DD-PBE0 on HSE06 geometries run on 4H-SiC in P6₃mc, Zn on the Si site (ZnSi), 4H polytype, charge +1, spin 3/2, on the hexagonal site of Si, about C3v symmetry, nucleus: C with 4 Si at 1.88 to 1.90 Å, 2.95 Å from the atom with the most spin, mean of 3 alike finished: carbon-13 contact hyperfine coupling = 2.41 MHz, axial component b of the carbon-13 hyperfine tensor (A∥ = a + 2b) = 1.65 MHz, net unpaired spin inside the atomic Voronoi polyhedron = 0.047 electrons